Computed values

Compound	Space group	System	Theory	Result
Al₂SbO₅F	Pnma	(210)-oriented surface	DFT (r2SCAN)	E_surf 1.32 J/m^2
Zr₂W₃Re	Pmma	-	DFT (r2SCAN)	mean atomic volume 18.2 Å^3/atom
Zr₂Ni₂Cu₅	C2/m	-	DFT-PBEsol	ΔHf -0.27 eV/atom
ThSb₃N	P2₁/m	-	r2SCAN+rVV10	mean atomic volume 25.9 Å^3/atom
B5C2N5	Cm	-	DFT (r2SCAN)	net spin moment 0.00 μB per atom
Ba₉Ca₃La₄Fe₈O₃₀	P1	(110)-oriented surface	r2SCAN+U	E_surf 1.02 J/m^2
Sr₃B₂N₄	P2₁2₁2₁	-	DFT (r2SCAN)	mean atomic volume 16.3 Å^3/atom
KBaMgMn₂As₃	P4/nmm	-	hybrid DFT (HSE06)	computed lowest direct bandgap 1.37 eV
Sc₂GaAlO₆	P2₁/c	-	HSE06+D3	net spin moment 0.00 μB per atom
Al₁₅Ti₈IrO₄₀	P1	(12̄0)-oriented surface	DFT (r2SCAN)	E_surf 1.27 J/m^2
perovskite CdVO₃	Pnma	element: O	r2SCAN+U	surface V_O formation energy 3.71 eV
Be2Al2O5	C2221	-	hybrid DFT (HSE06)	net spin moment 0.00 μB per atom
Ba2NiH4	Pnma	-	r2SCAN+rVV10	ΔHf -0.57 eV/atom
HfN₂	I4/mcm	-	DFT (r2SCAN)	ΔHf -0.97 eV/atom
Li3Sr2Bi	R-3m	(10-17) surface	r2SCAN+rVV10	work function φ 2.75 eV
InGeTe₂	R3̄m	-	r2SCAN+rVV10	ΔHf -0.19 eV/atom